{"compound": "Ho2GdAl2", "space_group": "Pnnm", "method": "PBE+U", "formation energy [eV/atom]": -0.31}
{"compound": "C4 Sr1 Zr1", "space_group": "C2/m, No. 12", "method": "DFT-PBE", "formation energy [eV/atom]": -0.04}
{"compound": "C3 Eu2 Fe17", "space_group": "R-3m, No. 166", "method": "PBE+U", "formation energy [eV/atom]": 0.05}
{"compound": "Ga3 In1 S4", "space_group": "P3m1, No. 156", "method": "RPBE+D3", "remark": "doubtful: it includes the strain energy of another functional's geometry", "formation energy [eV/atom]": -0.68}
{"compound": "As2 Ga2 In1 P1", "space_group": "I-4m2, No. 119", "method": "DFT-PBEsol", "formation energy [eV/atom]": -0.27}
{"compound": "Mo1 N2 Ru1", "space_group": "P-3m1, No. 164", "method": "DFT-PBE", "formation energy [eV/atom]": 0.12}
{"compound": "In3 P1 Sb2", "space_group": "Cmcm, No. 63", "method": "SCAN", "remark": "doubtful: it includes the strain energy of another functional's geometry", "formation energy [eV/atom]": 0.00}
{"compound": "Cr4 N5 V1", "space_group": "R-3m, No. 166", "method": "TPSS", "remark": "doubtful: it includes the strain energy of another functional's geometry", "formation energy [eV/atom]": -0.54}
{"compound": "O3 S3 Sc4", "space_group": "P2/m, No. 10", "method": "DFT-PBE", "formation energy [eV/atom]": -2.41}
{"compound": "S5 Se3 W4", "space_group": "Pm, No. 6", "system": "Pm ordered phase, 35% dissimilar pairs", "method": "PET-OMat-S (machine-learned potential)", "remark": "doubtful: it includes the strain energy of another functional's geometry", "formation energy [eV/atom]": -0.69}
{"compound": "S4 Ti1 V1", "space_group": "P-3m1, No. 164", "method": "DFT (LDA)", "remark": "doubtful: it includes the strain energy of another functional's geometry", "formation energy [eV/atom]": -1.25}
{"compound": "Ga1 Li2 Sr1", "space_group": "R-3m, No. 166", "method": "DFT-PBEsol", "formation energy [eV/atom]": -0.17}